DFT results

| formula | system | theory | remark | transition level above valence band of amorphous In2O3 (+2/+1) [eV] |
|---|---|---|---|---|
| an O vacancy with 2 Al in place of 2 Hf beside it near the interface of amorphous HfO2 on amorphous In2O3 | 2.0 Å into the amorphous HfO2 from interface 1 | TASK | one site in one model; a metastable level in HSE06; the defect moves or rebonds away from this site; includes a wider rearrangement of the stack; involves a charge at which the stack's own anions bond to each other; the same calculation in HSE06 missed its lab check | 0.93 |